Computed values

Q: What does PET-OMat-S (machine-learned potential) give for Sn3Co6Ti2Zr (Immm, no. 71)?
A: The polycrystalline transverse sound velocity is 3.181 km s⁻¹ and the Θ_D (elastic) is 430.8 K.

Q: What does r2SCAN give for Al5GaN6 (P31m, no. 157)?
A: The polycrystalline transverse sound velocity is 5.865 km s⁻¹ and the Θ_D (elastic) is 882.8 K.

Task: estimate the PBEsol result for CdAgKSeS (P-1, no. 2).
Answer: polycrystalline transverse sound velocity 1.268 km s⁻¹ and Θ_D (elastic) 141.8 K

Task: estimate the MACE-MPA-0 (machine-learned potential) result for RbKNaRhH6 (P3m1).
Answer: polycrystalline transverse sound velocity 1.833 km s⁻¹ and Θ_D (elastic) 236.5 K

Q: What does vdW-DF2 give for Ti2PbSnO6 (I4mm, no. 107)?
A: The polycrystalline transverse sound velocity is 2.508 km s⁻¹ and the Θ_D (elastic) is 337.7 K.

Task: estimate the r2SCAN result for Tl2MgCaBr3Cl3 (P1, no. 1) (remark: doubtful).
Answer: polycrystalline transverse sound velocity 1.631 km s⁻¹ and Θ_D (elastic) 176.9 K

Q: What does PET-OMat-S (machine-learned potential) give for PtPdEuCaGe6 (Amm2, no. 38)?
A: The polycrystalline transverse sound velocity is 1.736 km s⁻¹ and the Θ_D (elastic) is 212.7 K.

Q: What does HSE06 give for GaLaOSeS (P21/m, no. 11)?
A: The polycrystalline transverse sound velocity is 2.508 km s⁻¹ and the Θ_D (elastic) is 310.5 K.

Q: What does PET-OMat-S+D3(BJ) (machine-learned potential) give for Mg4SiGeO8 (P3m1, no. 156)?
A: The polycrystalline transverse sound velocity is 4.272 km s⁻¹ and the Θ_D (elastic) is 640.4 K.

Task: estimate the PET-OMat-S (machine-learned potential) result for PbIn2CaI3Br3 (P1, no. 1).
Answer: polycrystalline transverse sound velocity 1.087 km s⁻¹ and Θ_D (elastic) 104.5 K

Q: What does PET-OMat-S (machine-learned potential) give for Ag3CuNi (Cm, no. 8)?
A: The polycrystalline transverse sound velocity is 1.382 km s⁻¹ and the Θ_D (elastic) is 188.7 K.

Q: What does PET-OMat-S (machine-learned potential) give for ordered Ta0.75Nb0.25As (C2, no. 5)?
A: The polycrystalline transverse sound velocity is 2.888 km s⁻¹ and the Θ_D (elastic) is 367.4 K.

Task: estimate the PBEsol result for ZnCd2MgO4 (Imma, no. 74).
Answer: polycrystalline transverse sound velocity 2.918 km s⁻¹ and Θ_D (elastic) 435.3 K

Q: What does PBEsol give for Ga2CaSe2Te2 (C2, no. 5)?
A: The polycrystalline transverse sound velocity is 1.384 km s⁻¹ and the Θ_D (elastic) is 149.6 K.

Q: What does PET-MAD-S 1.6 (machine-learned potential) give for AlLiRbCsH6 (P3m1, no. 156)?
A: The polycrystalline transverse sound velocity is 2.080 km s⁻¹ and the Θ_D (elastic) is 274.6 K.

Q: What does PET-OMat-S (machine-learned potential) give for GaAlAgLiS4 (I-4, no. 82)?
A: The polycrystalline transverse sound velocity is 2.619 km s⁻¹ and the Θ_D (elastic) is 316.8 K.

Task: estimate the SevenNet-l3i5 (machine-learned potential) result for W2NbMo (P-1).
Answer: polycrystalline transverse sound velocity 2.136 km s⁻¹ and Θ_D (elastic) 282.2 K

Q: What does PBEsol give for Al2Mn2Ge (P-3m1, no. 164)?
A: The polycrystalline transverse sound velocity is 3.481 km s⁻¹ and the Θ_D (elastic) is 474.7 K.

Q: What does PBEsol give for AlGaS3 (Cc, no. 9)?
A: The polycrystalline transverse sound velocity is 2.823 km s⁻¹ and the Θ_D (elastic) is 335.0 K.

Q: What does SevenNet-0 (machine-learned potential) give for Cu3Ni3Ru3NbTa2 (P-1, no. 2) (remark: doubtful: it relaxed to a cell whose proportions differ from the given one's by over 8%)?
A: The polycrystalline transverse sound velocity is 1.567 km s⁻¹ and the Θ_D (elastic) is 221.0 K.

Q: What does PET-OMat-S (machine-learned potential) give for TiAg4Te3S (Cm, no. 8)?
A: The polycrystalline transverse sound velocity is 1.494 km s⁻¹ and the Θ_D (elastic) is 164.1 K.

Task: estimate the SevenNet-0 (machine-learned potential) result for Fe6CoNi2Si3 (Imm2).
Answer: polycrystalline transverse sound velocity 2.265 km s⁻¹ and Θ_D (elastic) 342.3 K

Task: estimate the MACE-MPA-0 (machine-learned potential) result for Cr2WNi9 (P-3m1).
Answer: polycrystalline transverse sound velocity 3.132 km s⁻¹ and Θ_D (elastic) 459.6 K

Task: estimate the MACE-MPA-0 (machine-learned potential) result for TbLa2K3S6 (C2/m, no. 12).
Answer: polycrystalline transverse sound velocity 2.492 km s⁻¹ and Θ_D (elastic) 269.3 K